Computed values

SnVHf₂Se₈ (P2/m); HSE06+D3(BJ) (remark: not the ground state); largest spin moment on one atom 1.149 μB
Cu₂GeS₃ (Cmc2₁); DFT-HSE06; formation energy -0.4 eV per atom [expt.: Cu2GeS3 (Cc): formation enthalpy = -226 kJ/mol (298 K, EMF)]
Zn₄Mg₄S₃O₂SeTe₂ (Pmm2); DFT-r2SCAN; volume 21 Å³ per atom
Cu₂MnRb₂Te₄, thin film exposing the (110) face, ~8 Å thick, indexed on the ordered crystal's axes; SOGGA; largest spin moment on one atom 3.160 μB
body-centered cubic V(0 0 1) surface, 5.9 Å thick film; PET-OMat-S (machine-learned potential); surface energy 2.5 J/m² [expt.: V (bcc, Im-3m): mean surface energy = 2.5 J/m²]
Zr₃Hf (Pmm2), Cᵢ⁰ defect, 32-atom supercell; DFT-r2SCAN; density of states within about 0.4 eV of the Fermi level 0.867 states/eV per atom
SnInCu (P4₂/mmc); DFT-HSE06; calculated band gap 0.0 eV
ScRbCs₂F₆, thin film exposing the (110) face, ~13 Å thick, indexed on the ordered crystal's axes; DFT-r2SCAN; electron affinity 1.0 eV
SnK₂Br₄(1 0 0) surface (C2/m), 6.2 Å thick film; DFT-r2SCAN; electron affinity 2.1 eV
SnCu₂P₂(10-11) surface (P-3m1), 11.8 Å thick film; r²SCAN+D3(BJ); surface energy 0.8 J/m²
Ni₂Co₂Ru(1 0 0) surface (C2/m), 10.8 Å thick film; DFT-r2SCAN; density of states within about 0.2 eV of the Fermi level 1.032 states/eV per atom; spin polarisation near the Fermi level -52.59 %; largest spin moment on one atom 2.014 μB
InNaSe₂(11-20) surface (R-3m), 6.0 Å thick film; DFT-r2SCAN; electron affinity 3.5 eV